Computed values

[TASK] oxygen interstitial near the heterointerface of an amorphous HfO2 film on amorphous InGa3Zn2O8, on the a-HfO2 side, 0.7 Å from interface 1, bonds: 1 O at charge +2, 2 Hf and 2 Zn at charge -2 (remark: one site in one model; the glass itself may hold the carrier; includes a wider rearrangement of the stack; not converged with the cell's size; its depth differs with its charge; the same calculation in HSE06 missed its lab check): transition level above valence band of amorphous InGa3Zn2O8 (+1/0) = 0.77 eV
[DFT-r2SCAN] interstitial Y impurity in a-Si:H with hydrogen concentration of 10 at.%, q = +1, cell-to-cell mean (remark: not checked against measurements; a learned potential made the glass; a saddle is unconfirmed; the glass settles at the lowest site, which raises the barrier): barrier to migrate 10 Å from its lowest site = 2.24 eV
[RPBE//r²SCAN+rVV10] β-Si3N4(0001) surface terminated with 6.0 F and 6.0 NH per nm², etch step (*N)2(*NH)SiF + Cl(g) → (*N)2SiClF + *NH• (Cl• breaking the Si-N back bond (to *NH), from the Si side), 1.50 nm² surface cell (remark: r2SCAN+rVV10 missed its lab check on barriers; a higher saddle may lie on the way; a lower path may exist; any barrier to the etchant's arrival is left out; semilocal DFT tends to lower or remove radicals' barriers; the saddle covers only a later part of the step; the saddle may be that of another motion; without the halogen atom's spin-orbit coupling): transition-state energy (relative to the separated reactants) = 4.10 eV
[r²SCAN + transition-state theory with a kT/h prefactor] •C≡Si3 defect near the SiO2/4H-SiC(1-100) interface, 1.2 Å into the 4H-SiC from interface 2, total charge 0, reaction: C• + H2 → C-H + H (remark: one path at one site in one model; the same calculation in HSE06 missed its lab check): log10 of the zero-point-corrected forward rate per second (at 125 °C) = 3.6, log10 of the zero-point-corrected forward rate per second (at 400 °C) = 7.7, log10 of the zero-point-corrected reverse rate per second (at 125 °C) = 7.2, log10 of the zero-point-corrected reverse rate per second (at 400 °C) = 9.8
[RPBE on r²SCAN+rVV10 geometries] a shorted capacitor of tetragonal (P4mm) PbZr0.5Ti0.5O3 (001) between Ir(001) electrodes, 16 cation planes thick, ending in (Zr,Ti)O2 below and PbO above, ordered alloy, fcc Ir strained to fit the film, abrupt single-domain model, polarized toward the top interface (remark: not checked against measurements): out-of-plane electric field in the film (negative if it opposes the polarization) = 0.6 MV/cm
[DD-PBE0 on HSE06 geometries] α-alumina, Ag at the Al position (Ag_Al), charge -1, spin 1/2, about C1 symmetry, nucleus: O with 3 Al at 1.81 to 1.95 Å and 1 Ag at 2.02 Å, 2.02 Å from the atom with the most spin: isotropic ¹⁷O hyperfine coupling a = -58.8 MHz, axial ¹⁷O hyperfine coupling b (A∥ = a + 2b) = -26.0 MHz, net spin on the atom (in its Voronoi cell) = 0.143 electrons
[harmonic transition-state theory on optB88-vdW//rev-vdW-DF2] Si2H6* + F* → SiH3SiH2* + HF* on Mo(110) predosed to 7.1 F per nm², surface cell area 1.12 nm² (remark: the same calculation in rev-vdW-DF2 missed its lab check on clean surfaces' barriers; the layer rearranges into a higher form than its reference, and a lower one may exist; an adsorbate has partly split; an adsorbed state may be short-lived; it may split as it lands; the barrier may be far too high, as the path may not begin at the reactant's lowest pose): log10 of the forward rate constant in s⁻¹ (200 °C, per site at unit coverages) = -13.1, log10 of the forward rate constant in s⁻¹ (300 °C, per site at unit coverages) = -8.5, log10 of the forward rate constant in s⁻¹ (400 °C, per site at unit coverages) = -5.2
[DFT-r2SCAN] HfO2:N,H in the polar Pca21 orthorhombic phase, 1.56% N and 1.56% H anion-site substitution, Hf32O62NH cell relaxed to zero stress, spatially uniform P reversal passing through the tetragonal configuration (remark: the same calculation in r2SCAN+rVV10 missed its lab check; real films switch at far lower fields): intrinsic coercive field from the path's steepest slope (forward) = 18.6 MV/cm, intrinsic coercive field from the path's steepest slope (backward) = 17.8 MV/cm
[r²SCAN+rVV10] fivefold site on the (100) surface of ScF3, ligand transfer F* + CCl4 → Cl* + CFCl3, which hands Cl to a top Sc atom (originally bonded to 5 F), 1.62 nm² surface cell: zero-point correction to the adsorption energy before reaction = 0.02 eV, zero-point correction to the reaction energy (from the separated reactants to the separated products) = 0.03 eV
[optB86b-vdW on r²SCAN geometries] hafnium nitride (HfN) (Fm-3m), Ge diffusion by exchange with a vacancy, Hf-site substitutional–vacancy pair, vacancy also on the Hf site (remark: not checked against measurements): solute-vacancy binding energy (positive if they attract) = 0.07 eV
[r²SCAN on HSE06 geometries] wurtzite gallium nitride (P6_3mc), Mg at the Ga position paired with Mg at the Ga position (Mg_Ga–Mg_Ga), charge -1, spin 1/2, about Cs symmetry, nucleus: Ga with 4 N at 1.93 to 1.96 Å, 4.96 Å from the atom with the most spin, mean of 2 alike (remark: the isotropic part lacks core polarization; in a test radical the isotropic part was over 25% off the all-electron value): isotropic ⁶⁹Ga hyperfine coupling a = -13.2 MHz, axial ⁶⁹Ga hyperfine coupling b (A∥ = a + 2b) = 1.76 MHz
[transition-state theory on RPBE//r²SCAN+rVV10] Si(111) with a single bromine atom chemisorbed on each first-layer silicon atom, etch step (*Si)3SiBr + MeOH(g) → (*Si)3Si(OCH3) + HBr(g) (MeOH replacing Br), 1.15 nm² surface cell (remark: r2SCAN+rVV10 missed its lab check on barriers): log10 of the rate of crossing the barrier in s⁻¹ (from the gas at 1 Torr, per free site, 25 °C) = -59.6, log10 of the rate of crossing the barrier in s⁻¹ (from the gas at 1 Torr, per free site, 250 °C) = -34.1, log10 of the rate of crossing the barrier in s⁻¹ (from the gas at 1 Torr, per free site, 600 °C) = -20.4
[harmonic transition-state theory on r²SCAN+rVV10//rev-vdW-DF2] reaction Al(Me-amd)I2* → Al(Me-amd)I* + I* on Al/Cu-terminated η2-CuAl(001) (axes b < c < a), Me-amd: N,N'-dimethylacetamidinate (remark: the same calculation in rev-vdW-DF2 missed its lab check on barriers): log10 of the forward rate constant in s⁻¹ (200 °C) = 10.8, log10 of the forward rate constant in s⁻¹ (300 °C) = 11.0, log10 of the forward rate constant in s⁻¹ (400 °C) = 11.2, log10 of the backward rate constant in s⁻¹ (300 °C, per site at unit coverages) = 8.7, log10 of the reaction probability per collision from the gas (300 °C) = 0.0
[HSE06 ΔSCF on r²SCAN geometries] amorphous In-Ga-Zn oxide (In:Ga:Zn = 4:2:3), nearest metal to an H on metal at an O vacancy holding one H (charge -1; with two electrons trapped on metals) (remark: not checked against measurements; a learned potential made the glass; without the cell's charged background, about 0.2 eV higher per unit of positive charge; most sites may ionize in a larger cell; most sites are probably less stable than at charge +1): core-level Zn 2p binding-energy shift (relative to its element's mean in the defect-free film, mean over 8 sites where that is Zn) = -0.13 eV, core-level Zn 2p binding-energy shift (relative to its element's mean in the defect-free film, lowest of 8 sites where that is Zn) = -0.39 eV, core-level Zn 2p binding-energy shift (relative to its element's mean in the defect-free film, highest of 8 sites where that is Zn) = 0.20 eV
[r²SCAN+rVV10 on rev-vdW-DF2 geometries] monoclinic HfO2(-111), hydroxylated with 2.3 singly coordinated (terminal) OH and 2.3 bridging OH per nm², ordered monolayer of the aminosilane C12H29NSi (O-H* + R-SiMe2(NMe2) → O-SiMe2R* + HNMe2, R = octyl), surface density 2.29 molecules per nm², 1 in each cell (remark: this kind of calculation missed its lab check; such changes were mostly too negative): change in work function on coating (the step in the vacuum level, with no band bending) = -0.34 eV
[HSE06 on r²SCAN geometries] a-In–Ga–Zn–O with cation ratio In:Ga:Zn = 1:3:6, Ga atom (neighbours O at 1.80, 1.86 and 1.87 Å; nearest metal Zn at 2.62 Å; 2.28 Å from the defect) with the most spin in its sphere at an O vacancy holding one H (charge 0; as H on metal; the missing O was bonded to 2 Ga and 2 Zn; nearest metals Zn at 2.0 Å, Zn at 2.1 Å, Ga at 2.1 Å, Ga at 2.3 Å and Zn at 3.1 Å) (remark: a learned potential made the glass; this form is never the stable one in HSE06): net s spin on the atom (in its PAW sphere) = 0.078 electrons, net p spin on the atom (in its PAW sphere) = 0.110 electrons, net d spin on the atom (in its PAW sphere) = 0.014 electrons